- 2H-tungsten telluride (P6$_{3}$/mmc), sheet, 2 ML: PBE+SOC electron affinity 3.6 eV
- wurtzite cadmium selenide, (10$\bar{1}$0) surface, t$_{film}$ = 7.4 Å: LDA ionization potential 5.8 eV [measured: CdSe (wurtzite, P63mc): ionisation energy 6.62 eV (photothreshold)]
- WMoO$_{6}$ (Pm): rVV10 shear modulus (Hill average) 48.60 GPa, Young's modulus (Hill average) 116.7 GPa
- LiFeP (P4/nmm), (100) surface, t$_{film}$ = 5.5 Å: GGA-PBEsol (remark: doubtful) surface energy 1.9 J/m²
- Al$_{4}$NAs$_{3}$ (I$\bar{4}$2m): rev-vdW-DF2 (remark: doubtful) hole mass (harmonic mean over directions) 0.590 m_e
- SnGeO$_{4}$ (P2$_{1}$/c), (001) surface, t$_{film}$ = 7.4 Å: RPBE electron affinity 6.1 eV
- orthorhombic PtSi (Pnma), (001) surface, 9.0 Å film: GGA-PBEsol (remark: doubtful: it includes the strain energy of another functional's geometry) surface energy 1.9 J/m²
- Sn (P63/mmc), (0001) surface, 22.6 Å film, hydrogen-capped: GGA-PBE (remark: doubtful) density of states within about 0.2 eV of the Fermi level 0.027 states/eV per atom
- lanthanum(III) chloride, (0001) film, thickness ~9 Å, Br replacing the outermost Cl atoms: GGA-PBE electron affinity 3.7 eV
- titanium monosilicide (Cmmm), (010) surface, t$_{film}$ = 12.6 Å: PET-OMAD-S (machine-learned potential) surface energy 1.3 J/m²
- alpha-quartz germania, (0001) surface, t$_{film}$ = 7.6 Å: GGA-PBEsol surface energy 0.8 J/m²
- MgZnO$_{2}$ (Ama2), (100) surface, t$_{film}$ = 14.8 Å: MACE-MPA-0 (machine-learned potential) surface energy 1.3 J/m²